Simulation summary

1. melt-quenched amorphous Zr$_{33.33}$O$_{66.67}$ (at.%), phosphorus replacing oxygen: HSE06 (remark: this method failed its lab check; a learned potential made the glass) standard deviation of the (+1/0) trap level above E$_{V}$ among sites 0.36 eV, standard deviation of the (0/-1) trap level above E$_{V}$ among sites 0.21 eV, standard deviation of the (+1/-1) trap level above E$_{V}$ among sites 0.27 eV
2. melt-quenched amorphous Ta$_{28.57}$O$_{71.43}$ (at.%), fluorine replacing oxygen: HSE06 (remark: this method failed its lab check; a learned potential made the glass; the carrier often lies away from the defect) standard deviation of the (0/-1) trap level above E$_{V}$ among sites 0.16 eV, standard deviation of the (+1/-1) trap level above E$_{V}$ among sites 0.10 eV